Formula; Symmetry; Functional; Remark; Result
Ba3BiFe2O9; P-3m1, trigonal; r2SCAN+U; -; "Ba 5p electron count per atom (filled states) 5.9; occupied Ba 5p band centre relative to EF -10.69 eV; Bi 6s electron count per atom (filled states) 1.0; occupied Bi 6s band centre relative to EF -9.65 eV; Bi 6p electron count per atom (filled states) 1.1; occupied Bi 6p band centre relative to EF -4.80 eV"
TlMnMoF6; P-31c; r2SCAN+U; -; "Mo 4d electron count per atom (filled states) 3.9; occupied Mo 4d band centre relative to the VBM -2.63 eV; F 2p electron count per atom (filled states) 5.6; occupied F 2p band centre relative to the VBM -4.61 eV"
Nb3Mn4Al; P4/mmm, tetragonal; r²SCAN; -; "Nb 4d electron count per atom (filled states) 4.3; occupied Nb 4d band centre relative to EF -2.69 eV; Mn 3d electron count per atom (filled states) 5.8; occupied Mn 3d band centre relative to EF -2.41 eV; Al 3p electron count per atom (filled states) 2.6; occupied Al 3p band centre relative to EF -3.54 eV"
La3AlO6; Cmc2_1, orthorhombic; r2SCAN + spin-orbit coupling; -; band gap Eg including spin-orbit coupling (r2SCAN) 4.72 eV
Mg5PtAu2; Pbam, orthorhombic; r²SCAN; -; "Im ε_inter at ħω = 3 eV 5.6; Im ε_inter at ħω = 5 eV 3.2"
Sc4BiP2; Cmcm; r²SCAN; -; density of states at the Fermi level with spin-orbit coupling 0.59 per eV per atom
Ba4CaCu2V4F28; C2, monoclinic; r2SCAN+U; -; "Ba 5p electron count per atom (filled states) 6.0; occupied Ba 5p band centre relative to the VBM -11.56 eV; Cu 3d electron count per atom (filled states) 9.1; occupied Cu 3d band centre relative to the VBM -2.35 eV; V 3d electron count per atom (filled states) 2.8; occupied V 3d band centre relative to the VBM -3.69 eV"
Ba6RhPt2Ag; R3, rhombohedral; r²SCAN; -; B0 23 GPa
Li2Cd3(SeO3)4; P-1; r2SCAN + spin-orbit coupling; -; "magnitude of the valence-band spin splitting 0.00 meV; k-linear spin-splitting coefficient of the valence band 0.00 eV Å; conduction band spin-splitting energy 0.00 meV; conduction-band spin-splitting coefficient α 0.00 eV Å"
MgCl2·6H2O; C2/m, monoclinic; r2SCAN+rVV10 shifted to the HSE06 gap; -; "energy at which direct absorption first reaches 1 per micrometre 6.56 eV; calculated onset–gap separation (E_onset − E_gap) 0.09 eV; energy at which direct absorption first reaches 10 per micrometre 7.46 eV; direct optical absorption coefficient α at λ = 589 nm 0.00 per μm; maximum theoretical PV efficiency for a 0.5-micrometer-thick absorber (direct absorption only) 0.0 %"
BaAl2Ge2; I4/mmm; r²SCAN; -; "CIELAB lightness 78; CIELAB red-green coordinate a* 0.00; b* (CIELAB color) 0.00; C* (CIELAB color) 1"
Y2Ni2Cu; Immm, orthorhombic; r²SCAN; -; "unscreened plasma energy of the conduction electrons 3.49 eV; unscreened plasma energy (minimum over polarisation directions) 2.74 eV; energy of the lowest plasmon mode 12.90 eV; −ε1/ε2 at 633 nm 0.01; solar absorptivity of the opaque material 40 %; daylight transmittance of a 10 nm film 22 %"
SnBi3; R-3m, rhombohedral; r2SCAN+rVV10; -; "mean Bader charge on tin atoms 0.16 e; mean Bader charge on bismuth atoms -0.05 e"
Fe6CoIr; Cmmm, orthorhombic; r²SCAN; -; "Drude plasma energy ħΩ_p 4.88 eV; square root of the mean-square Fermi velocity 5.95 ×10⁵ m/s; product of electrical resistivity ρ and carrier mean free path λ 13.9 ×10⁻¹⁶ Ω m²; ωp,min 4.59 eV; largest intraband plasma frequency 5.10 eV; product of resistivity and electron mean free path along the most favourable axis 12.3 ×10⁻¹⁶ Ω m²"
CoFeSbO6; P-31c, trigonal; r2SCAN+U; -; B0 197 GPa
Ba2ScBi2; Ibam, orthorhombic; r2SCAN+rVV10; -; "Bader volume averaged over Ba sites 32.9 Å^3; Bader volume averaged over Sc sites 15.1 Å^3; Bader volume averaged over Bi sites 59.2 Å^3"
SrIrO3; R-3c, rhombohedral; r²SCAN; -; "reflectivity for light of wavelength 450 nm 30 %; reflectivity for light of wavelength 550 nm 31 %; reflectivity for light of wavelength 633 nm 34 %; reflectivity for light of wavelength 650 nm 34 %"
LaNi4Ag; P-6m2; r²SCAN; -; "NN Ni–Ni separation 2.44 angstrom; distance between the nearest nickel and silver atoms 2.55 angstrom; distance between the nearest lanthanum and silver atoms 2.97 angstrom"
Sr6Au2NS; P2_1/c, monoclinic; r2SCAN+rVV10; -; "Bader volume averaged over Sr sites 22.6 Å^3; Bader volume averaged over Au sites 53.7 Å^3; Bader volume averaged over N sites 22.4 Å^3; Bader volume averaged over S sites 34.3 Å^3"
TiAu4; Immm, orthorhombic; r²SCAN; -; "reflectivity for light of wavelength 450 nm 50 %; reflectivity for light of wavelength 550 nm 53 %; reflectivity for light of wavelength 633 nm 53 %; reflectivity for light of wavelength 650 nm 53 %"
CaFeCoC2; I-4m2, tetragonal; r²SCAN; metallic, and in good metals electrons carry most of the heat; "Pugh's ratio B/G 1.81; vl 6.95 km s⁻¹; speed of sound (transverse waves) 3.92 km s⁻¹; Debye sound velocity vD 4.36 km s⁻¹; Debye temp. 575 K; κL,min 1.6 W/m-K"
Rb4InSbBr12; P4/mmm, tetragonal; HSE06; -; calculated fundamental gap including spin–orbit effects 0.96 eV
GdCuIn; P-62m, hexagonal; r²SCAN; metallic, and in good metals electrons carry most of the heat; "Pugh's ratio B/G 1.83; vl 3.99 km s⁻¹; speed of sound (transverse waves) 2.24 km s⁻¹; Debye sound velocity vD 2.50 km s⁻¹; Debye temp. 268 K; κL,min 0.61 W/m-K"
PbTcI6; C2/m, monoclinic; r2SCAN+rVV10; -; "E_hull 68 meV atom⁻¹; cohesive energy per atom 2.65 eV/atom; calculated density 4.97 g/cm^3; ΔHf (incl. SOC) -0.304 eV/atom"